* Hf2Pt3S7Se3, sheet: HISS+SOC (remark: doubtful) E_vac − E_VBM 6.3 eV
* ScBiSb2S6 (space group Cm): HSE06+D3(BJ) directional harmonic mean hole mass ⟨1/mh*⟩⁻¹ 0.419 mₑ